Computed values

Crystal; Symmetry; Case; lab value; Theory; Remark; Result
Ge7Si; P3m1; -; -; DFT-r2SCAN; -; "theoretical largest energy gap near the Fermi level 0.373 eV; theoretical energy of the lowest unoccupied state relative to the highest occupied state 0.373 eV"
NaMgF3; Pm-3m; -; "a = 3.96 Å (cubic perovskite, above 900 C); NaMgF3 (neighborite, Pnma): density 3.058 g/cm³ (X-ray density)"; DFT-PBE; -; "unit-cell parameter a 3.944 Å; volumetric mass density 2.822 g/cc; average nearest-neighbor distance 2.136 Å; mean interatomic distance between sodium and its 12 nearest neighbouring atoms 2.789 Å"
CaF2; Fm-3m; In substituting for Ca, 1 in 8; -; DFT (LDA); -; "unit-cell parameter a 5.358 Å; mean dopant–neighbour distance over the 8 closest atoms 2.361 Å; volume change per atom 1.492 %"
ZrHf2Se6; No. 162; isolated sheet, 4 layers; -; DFT (LDA); -; electron affinity 5.44 eV
GaInTe2; No. 166; neutral tellurium vacancy, 28-atom cell; -; DFT-PBEsol; doubtful; density of electronic states g(E) within roughly 0.4 eV on either side of the Fermi level 0.424 states/eV per atom
Co6Ir; No. 148; -; -; DFT (LDA); -; "density of electronic states g(E) within roughly 0.4 eV on either side of the Fermi level 1.565 states/eV per atom; spin polarisation of the electronic states near the Fermi level -15.43 %; largest atomic spin magnetic moment 1.356 Bohr magnetons"
Co4CuZnS8; No. 216; -; -; DFT-PBE; -; heat of formation -0.46 eV atom⁻¹
W3TaS6Te2; No. 156; -; -; vdW-DF; doubtful; density of electronic states g(E) within roughly 0.4 eV on either side of the Fermi level 0.260 states/eV per atom
C11b NbSi2; -; -; -; DFT-PBEsol; -; "density of electronic states g(E) within roughly 0.2 eV on either side of the Fermi level 0.313 states/eV per atom; mean magnitude of the group velocity on the Fermi surface 6.719 10⁵ m/s"
(110)-oriented cubic CsO4Cl surface; -; 11.4 Å film; -; DFT-PBE; doubtful: the cells may differ in a second way, such as a distortion that only some of them made, so their differences needn't come from the stated change; theoretical band-gap energy 4.98 eV
2H-SiC; P63mc; neutral H interstitial, 48-atom cell, C-rich; -; DFT-r2SCAN; -; E_form 3.22 eV
3R-InSe; -; isolated sheet, 3 layers; -; DFT (LDA); -; VBM depth below vacuum 5.70 eV
(11-20)-oriented Mg3HgS2Se2 surface; No. 156; 4.1 Å film; -; DFT-PBEsol; -; VBM depth below vacuum 6.07 eV
alpha-Ga2O3; R-3c; (0001) surface, 6.7 Å film; -; rev-vdW-DF2; doubtful: it includes the strain energy of another functional's geometry; surface energy γ 1.23 J/m^2
MnGaGe; P4/nmm; (100) surface, 3.9 Å film; -; SevenNet-l3i5 (machine-learned potential); -; surface energy γ 0.87 J/m^2
(11-20)-oriented CuPt-ordered GaInP2 surface; -; 8.0 Å film; -; DFT (LDA); -; electron affinity 4.23 eV
(11-20)-oriented AlGaInAs3 surface; No. 156; 4.1 Å film; -; revPBE; -; electron affinity 3.28 eV
(101)-oriented Zr2Si surface; No. 140; 6.2 Å film; -; DFT-PBEsol; -; workfunction 3.35 eV
Al4C3; C2/m; neutral C vacancy (6-fold site), under +1.2% of biaxial strain in the (11-20) plane, 28-atom cell; -; DFT-PBE; -; largest atomic spin magnetic moment 0.000 Bohr magnetons
GaInTeSe; No. 46; -; -; DFT-PBE; doubtful: it includes the strain energy of another functional's geometry; ΔH_mix relative to InGaSe2 (I4/mcm) and InGaTe2 (I4/mcm) 10.41 meV/atom
GeSiS4; No. 82; boron at the silicon position, 1 in 5; -; DFT-PBE; -; "net magnetic moment of the simulation cell (spin only) 1 Bohr magnetons; largest atomic spin magnetic moment 0.101 Bohr magnetons"
(100)-oriented t-ZrO2 surface; -; 5.4 Å film; -; PBE0@PBE; -; VBM depth below vacuum 6.50 eV
Al5GaAsP5; No. 25; -; -; PET-OMat-S (machine-learned potential); -; "VRH shear modulus G 45.97 GPa; VRH Young's modulus 115.4 GPa; maximum phonon frequency at Γ (simulation cell) 445.9 cm-1; ΔH_mix relative to GaAl5As6 (Pmm2) and GaAl5P6 (Pmm2) 4.432 meV/atom; VRH Poisson's ratio 0.255; calculated Vickers hardness (empirical relation) 6.942 GPa"
(101)-oriented CuO surface; No. 131; 10.3 Å film; -; RPBE; doubtful: it includes the strain energy of another functional's geometry; surface energy γ 0.39 J/m^2
AlIn2P2As; No. 156; tellurium at the arsenic position, 1 in 4; -; DFT-PBEsol; -; "theoretical largest energy gap near the Fermi level 0.588 eV; theoretical energy of the lowest unoccupied state relative to the highest occupied state 0.000 eV"
ZnCd3Te3Se; No. 160; -; -; DFT-PBE; -; bulk elastic modulus 39 GPa
VWS4; No. 187; neutral sulfur vacancy (next to 3 W), 24-atom cell; -; PBE+D3(BJ); -; "mean outward relaxation of the nearest neighbours around the defect -0.035 Å; maximum atomic displacement in the host lattice 0.047 Å"
In5AlN6; P3m1; neutral In vacancy (site 2 of 5), 36-atom cell; -; DFT-PBE; -; net magnetic moment of the simulation cell (spin only) 2.999 Bohr magnetons
(010)-oriented HfGeO4 surface; No. 65; 10.0 Å film; -; DFT-PBEsol; doubtful: it includes the strain energy of another functional's geometry; surface energy γ 1.37 J/m^2
SrCd2PAs; P4mm; -; -; DFT-PBE; -; "theoretical largest energy gap near the Fermi level 0.811 eV; theoretical energy of the lowest unoccupied state relative to the highest occupied state 0.811 eV"
SnSi2Ge3; No. 22; -; -; DFT-PBE; -; "unit-cell parameter a 5.779 Å; cell length b 5.782 Å; c-axis lattice parameter 17.48 Å; volumetric mass density 4.466 g/cc; average nearest-neighbor distance 2.481 Å; mean interatomic distance between tin and its 4 nearest neighbouring atoms 2.626 Å"
CdPbTe2; No. 160; indium at the cadmium position, 1 in 7; -; PBE+D3(BJ); -; substitution energy E_sub 0.09 eV